Q: What does r²SCAN+rVV10 give for Rb2 S2 Se1 Sn2 in C2/m?
A: The number of 4p electrons per rubidium atom in filled states is 6.0, the occupied Rb 4p band centre relative to the VBM is -11.67 eV, the number of 5s electrons per tin atom in filled states is 1.7, the occupied Sn 5s band centre relative to the VBM is -6.54 eV, the number of 5p electrons per tin atom in filled states is 2.0 and the number of 4p electrons per selenium atom in filled states is 4.9.

Task: estimate the r²SCAN result for Ni2 Pt1 Sc4 in R3̄m.
Answer: number of 3d electrons per scandium atom in filled states 1.9, occupied Sc 3d band centre relative to EF -2.07 eV, number of 3d electrons per nickel atom in filled states 8.9, occupied Ni 3d band centre relative to EF -2.18 eV, number of 5d electrons per platinum atom in filled states 8.9 and occupied Pt 5d band centre relative to EF -4.22 eV

Task: estimate the r²SCAN result for Al4 Ga5 Zn1 in I4.
Answer: number of 3p electrons per aluminum atom in filled states 2.0 and occupied Al 3p band centre relative to EF -4.01 eV

Task: estimate the r²SCAN result for Ca1 O2 Sb1 U1 in I4mm.
Answer: number of 5p electrons per antimony atom in filled states 3.9, occupied Sb 5p band centre relative to EF -1.91 eV, number of 2p electrons per oxygen atom in filled states 4.8 and occupied O 2p band centre relative to EF -5.14 eV

Task: estimate the r²SCAN result for Al1 Mn1 Ni1 Ru1 in F4̄3m.
Answer: number of 3p electrons per aluminum atom in filled states 2.4 and occupied Al 3p band centre relative to EF -3.64 eV

Q: What does r²SCAN give for Al1 Cu1 Hf1 Pd1 in P6̄m2?
A: The number of 3p electrons per aluminum atom in filled states is 2.5 and the occupied Al 3p band centre relative to EF is -3.05 eV.

Q: What does r²SCAN give for Al1 Fe1 H6 Li1 in P6₃?
A: The number of 3d electrons per iron atom in filled states is 7.2, the occupied Fe 3d band centre relative to the VBM is -0.98 eV, the number of 3p electrons per aluminum atom in filled states is 1.8, the occupied Al 3p band centre relative to the VBM is -4.55 eV, the number of 1s electrons per hydrogen atom in filled states is 1.2 and the occupied H 1s band centre relative to the VBM is -4.23 eV.

Q: What does r²SCAN+rVV10 give for Bi1 S7 Sn4 in Cm?
A: The number of 3p electrons per sulfur atom in filled states is 4.6 and the occupied S 3p band centre relative to EF is -3.59 eV.

Task: estimate the r²SCAN result for B3 Nb1 W1 in Cmcm.
Answer: number of 4d electrons per niobium atom in filled states 4.1, occupied Nb 4d band centre relative to EF -4.63 eV, number of 5d electrons per tungsten atom in filled states 4.9, occupied W 5d band centre relative to EF -4.28 eV, number of 2p electrons per boron atom in filled states 2.5 and occupied B 2p band centre relative to EF -6.17 eV

Q: What does r²SCAN give for NbCo3 in P63/mmc?
A: The number of 4d electrons per niobium atom in filled states is 4.4, the occupied Nb 4d band centre relative to EF is -2.88 eV, the number of 3d electrons per cobalt atom in filled states is 7.8 and the occupied Co 3d band centre relative to EF is -2.02 eV.

Q: What does r²SCAN give for Ni2ZnP in Pnma?
A: The number of 3d electrons per nickel atom in filled states is 8.9, the occupied Ni 3d band centre relative to EF is -2.37 eV, the number of 3d electrons per zinc atom in filled states is 10, the occupied Zn 3d band centre relative to EF is -7.67 eV, the number of 3p electrons per phosphorus atom in filled states is 4.0 and the occupied P 3p band centre relative to EF is -5.52 eV.

Task: estimate the r²SCAN+rVV10 result for GdTe2 in P4/nmm.
Answer: number of 5d electrons per gadolinium atom in filled states 2.0, number of 4f electrons per gadolinium atom in filled states 7.1, occupied Gd 4f band centre relative to EF -6.21 eV, number of 5s electrons per tellurium atom in filled states 1.8, occupied Te 5s band centre relative to EF -11.65 eV and number of 5p electrons per tellurium atom in filled states 4.4